First-principles data

| crystal | method | remark | work of separation [J/m²] |
|---|---|---|---|
| Al(111) [Fm3̄m] grown on Te₄O₉(0001) [R3̄] | r2SCAN+rVV10 | this method failed a lab check: work of separation | 1.70 |